Simulation summary

1. HfZrRu$_2$Sb$_2$ (hafnium zirconium ruthenium antimonide) (P$\bar{4}$m2, tetragonal), -1.2% strain applied along the [110] axis: GGA-PBEsol (remark: without LO-TO splitting) highest optical phonon frequency at Γ 204 cm-1
2. YSc$_3$O$_8$ (yttrium scandium oxide) (Cm, monoclinic): HSE06 calculated VBM–CBM gap 5.37 eV
3. RhGe2 (Fm-3m): HSE06 lowest zone-center optical phonon frequency (negative if imaginary) 165.9 cm-1
4. Na$_2$HgSiTe$_4$ (I$\bar{4}$2m, tetragonal): HISS stiffness matrix element C13 19.18 GPa, stiffness matrix element C33 44.03 GPa, stiffness matrix element C44 1.00 GPa, Poisson's ratio (Hill) 0.414
5. W-Al compound WAl$_4$ (I4/m, tetragonal): MACE-MPA-0 (machine-learned potential) cell volume per atom 14.6 Å^3/atom
6. barium aluminum tantalate (Fm$\bar{3}$m, cubic), using the Sr$_2$AlTaO$_6$ cell parameters: HSE06 calculated direct band gap 5.289 eV
7. HgGaBr4 (P-1), at 4.5 GPa: PET-MAD-S 1.6+D3(BJ) (machine-learned potential) cell volume per atom 26.0 Å^3/atom
8. Sn$_2$TiS$_2$Se$_4$ (P$\bar{3}$m1, trigonal), +3% isotropic strain within the (0001) plane: r2SCAN+D3(BJ) cell volume per atom 24.8 Å^3/atom
9. cubic indium(III) phosphide (F$\bar{4}$3m, cubic), biaxially strained by +2% in the (110) plane, cell otherwise fixed: MGGAC calculated VBM–CBM gap 1.46 eV [measured: unstrained InP (F-43m): band gap = 1.35 eV (300 K)]
10. WGeSi (Cmmm): HSE06 Debye temperature Θ$_D$ from the average sound velocity 563.4 K
11. BeMg$_2$O$_3$ (beryllium magnesium oxide) (Imm2, orthorhombic): r2SCAN+D3(BJ)-ATM ΔE$_f$ -2.81 eV per atom
12. K$_2$BaTa$_2$O$_7$ (potassium barium tantalum oxide) (I4/mmm, tetragonal), at 4 GPa: GGA-PBEsol lowest zone-center optical phonon frequency (negative if imaginary) 71.52 cm-1
13. MgCd$_2$ZnTe$_4$ (magnesium cadmium zinc telluride) (R3m, rhombohedral): r2SCAN+SOC cell volume per atom 33.2 Å^3/atom
14. FeNi$_2$ZnN (iron nickel zinc nitride) (P4/mmm, tetragonal): GGA-PBEsol ΔE$_f$ -0.21 eV per atom
15. Mg$_2$GaSi (magnesium gallium silicide) (Amm2, orthorhombic), -1.5% strain applied along the [100] axis: LDA average DOS within approximately ±0.2 eV of the Fermi level 0.222 states/eV per atom, Fermi-surface average of v$_F$ 8.343 10⁵ m/s, ΔE vs. the undeformed cell 1.676 meV per atom, applied uniaxial stress (σ > 0 for tension) -1.940 GPa
16. As2S3 (C2/m), on the lattice of As2Se3: HSE06+D3(BJ) calculated direct band gap 1.370 eV [measured: unstrained As2S3 (phase not stated): smallest direct gap = 2.9 eV (single crystal, optical absorption and reflectivity)]